Simulation summary

a-InGaZnO (In:Ga:Zn = 10:1:1), O atom (neighbours In at 2.11 Å (which has 5 O), In at 2.12 Å (6 O), In at 2.14 Å (6 O); 2.59 Å from the defect) at interstitial H (charge -1; as H on metal; nearest metals Zn at 1.8 Å, In at 2.0 Å, In at 2.1 Å, Zn at 3.2 Å and In at 3.3 Å) / LAK on r²SCAN geometries (remark: such values missed their lab check; a learned potential made the glass; usually not the lowest form at this charge) / ¹⁷O quadrupolar coupling constant C_Q: 2.84 MHz / electric-field-gradient (EFG) asymmetry η: 0.78
amorphous InGaZnO4 (cooled at 3 K/ps), O atom (bonded to 1 Ga and 2 Zn; 3.74 Å from the defect) at interstitial H (charge +1; as a hydroxyl; nearest metals Ga at 2.5 Å, Zn at 2.7 Å, Zn at 2.7 Å, In at 2.8 Å and Zn at 2.8 Å) / HSE06 on r²SCAN geometries (remark: such values missed their lab check; a learned potential made the glass) / ¹⁷O quadrupolar coupling constant C_Q: 3.93 MHz
a-InGaZnO (In:Ga:Zn = 4:1:1), O atom (bonded to 2 In and 2 Zn; to 2 In, 1 Ga and 1 Zn without the defect; 3.09 Å from the defect) at interstitial H (charge -1; as H on metal; nearest metals In at 1.8 Å, In at 2.5 Å, In at 2.9 Å, Zn at 3.3 Å and Zn at 3.5 Å) / HSE06 on r²SCAN geometries (remark: such values missed their lab check; a learned potential made the glass; usually not the lowest form at this charge; includes a lasting rearrangement of the glass) / ¹⁷O quadrupolar coupling constant C_Q: -2.75 MHz
a-InGaZnO (In:Ga:Zn = 1:1:4), O atom (bonded to 1 Ga and 2 Zn; 3.72 Å from the defect) at interstitial H (charge -1; as a hydroxyl; nearest metals Zn at 2.4 Å, Zn at 2.6 Å, Zn at 2.6 Å, Ga at 2.7 Å and In at 2.7 Å) / HSE06 on r²SCAN geometries (remark: such values missed their lab check; a learned potential made the glass; the structure isn't a minimum in HSE06; it may ionize in a larger cell; metals trap two of the electrons, and in HSE06 such forms are almost never as stable as charge +1) / ¹⁷O quadrupolar coupling constant C_Q: 4.42 MHz
amorphous In-Ga-Zn oxide (In:Ga:Zn = 3:1:2), O atom (bonded to 2 In and 2 Zn at 1.98 to 2.26 Å), defect-free, quenched sample 6 / HSE06 on r²SCAN geometries (remark: such values missed their lab check; a learned potential made the glass) / ¹⁷O quadrupolar coupling constant C_Q: -1.96 MHz
amorphous In-Ga-Zn oxide (In:Ga:Zn = 2:1:1), O atom (bonded to 3 In and 1 Zn; to 2 In and 1 Zn without the defect; 2.45 Å from the defect) at an O vacancy (charge +2; the missing O was bonded to 3 In and 1 Zn; nearest metals In at 2.4 Å, Zn at 2.5 Å, In at 2.6 Å, In at 2.6 Å and In at 3.4 Å) / LAK on r²SCAN geometries (remark: such values missed their lab check; a learned potential made the glass) / ¹⁷O quadrupolar coupling constant C_Q: 1.93 MHz
amorphous In-Ga-Zn oxide (In:Ga:Zn = 3:1:1), O atom (bonded to 3 In and 1 Zn; 3.61 Å from the defect) at an O vacancy (charge 0; the missing O was bonded to 1 In and 3 Zn; nearest metals In at 1.2 Å, Zn at 2.0 Å, Zn at 2.4 Å, Zn at 2.8 Å and Zn at 3.3 Å) / DFT (r2SCAN) (remark: such values missed their lab check; a learned potential made the glass) / ¹⁷O quadrupolar coupling constant C_Q: 2.70 MHz / electric-field-gradient (EFG) asymmetry η: 0.45
a-InGaZnO (In:Ga:Zn = 5:1:6), O atom (bonded to 1 In and 3 Zn; to 3 Zn without the defect; 3.23 Å from the defect) at interstitial H (charge -1; as a hydroxyl; nearest metals Zn at 2.3 Å, Zn at 2.4 Å, Zn at 2.8 Å, Zn at 2.8 Å and In at 2.8 Å) / LAK on r²SCAN geometries (remark: such values missed their lab check; a learned potential made the glass; it may ionize in a larger cell; metals trap two of the electrons, and in HSE06 such forms are almost never as stable as charge +1; includes a lasting rearrangement of the glass) / ¹⁷O quadrupolar coupling constant C_Q: -1.87 MHz
amorphous In-Ga-Zn oxide (In:Ga:Zn = 1:3:2), O atom (bonded to 2 Ga and 1 Zn; 3.61 Å from the defect) at interstitial H (charge -1; as H on metal; nearest metals Ga at 1.5 Å, Zn at 2.6 Å, Ga at 3.0 Å, Ga at 3.0 Å and Ga at 3.1 Å) / LAK on r²SCAN geometries (remark: such values missed their lab check; a learned potential made the glass; usually not the lowest form at this charge) / ¹⁷O quadrupolar coupling constant C_Q: 4.52 MHz
amorphous In-Ga-Zn oxide (In:Ga:Zn = 1:1:2), O atom (bonded to 1 In, 1 Ga and 1 Zn; 3.00 Å from the defect) at an O vacancy holding one H (charge +1; as H on metal; the missing O was bonded to 1 Ga and 2 Zn; nearest metals Zn at 1.7 Å, Zn at 1.8 Å, Ga at 2.6 Å, Zn at 3.1 Å and Ga at 3.2 Å) / DFT (r2SCAN) (remark: such values missed their lab check; a learned potential made the glass) / ¹⁷O quadrupolar coupling constant C_Q: 4.80 MHz / electric-field-gradient (EFG) asymmetry η: 0.58
amorphous In-Zn oxide (In:Zn = 1:2), O atom (bonded to 3 In; 1.83 Å from the defect) at interstitial H (charge +1; as a hydroxyl; nearest metals Zn at 2.5 Å, Zn at 2.5 Å, In at 2.7 Å, In at 2.9 Å and Zn at 3.1 Å) / DFT (r2SCAN) (remark: such values missed their lab check; a learned potential made the glass; includes a lasting rearrangement of the glass) / ¹⁷O quadrupolar coupling constant C_Q: 2.90 MHz / electric-field-gradient (EFG) asymmetry η: 0.51
amorphous indium-zinc oxide (2:1 In:Zn), O atom (bonded to 3 In and 1 Zn; 3.57 Å from the defect) at an O vacancy (charge 0; the missing O was bonded to 3 In; nearest metals In at 1.7 Å, In at 1.8 Å, In at 2.8 Å, In at 3.3 Å and In at 3.7 Å) / DFT (r2SCAN) (remark: such values missed their lab check; a learned potential made the glass) / ¹⁷O quadrupolar coupling constant C_Q: 2.54 MHz / electric-field-gradient (EFG) asymmetry η: 0.78
amorphous In-Ga oxide (In:Ga = 3:1), O atom (bonded to 3 In; 2.57 Å from the defect) at interstitial H (charge -1; as a hydroxyl; nearest metals In at 2.6 Å, In at 2.8 Å, In at 2.8 Å, In at 2.9 Å and Ga at 3.0 Å) / LAK on r²SCAN geometries (remark: such values missed their lab check; a learned potential made the glass; the structure isn't a minimum in HSE06; it may ionize in a larger cell; metals trap two of the electrons, and in HSE06 such forms are almost never as stable as charge +1; includes a lasting rearrangement of the glass) / ¹⁷O quadrupolar coupling constant C_Q: 4.91 MHz
amorphous In2O3 (a-In2O3), O atom (bonded to 4 In; 3.70 Å from the defect) at interstitial H (charge +1; as a hydroxyl; nearest metals In at 2.6 Å, In at 2.6 Å, In at 2.9 Å, In at 3.0 Å and In at 3.2 Å) / LAK on r²SCAN geometries (remark: such values missed their lab check; a learned potential made the glass) / ¹⁷O quadrupolar coupling constant C_Q: 2.39 MHz
amorphous In-Ga-Zn oxide (In:Ga:Zn = 4:2:3), O atom (bonded to 2 In, 1 Ga and 1 Zn; to 1 In, 1 Ga and 1 Zn without the defect; 2.92 Å from the defect) at interstitial H (charge +1; as a hydroxyl; nearest metals Zn at 2.3 Å, In at 2.6 Å, In at 2.6 Å, Zn at 2.6 Å and In at 3.0 Å) / LAK on r²SCAN geometries (remark: such values missed their lab check; a learned potential made the glass; the structure isn't a minimum in HSE06; includes a lasting rearrangement of the glass) / ¹⁷O quadrupolar coupling constant C_Q: 1.71 MHz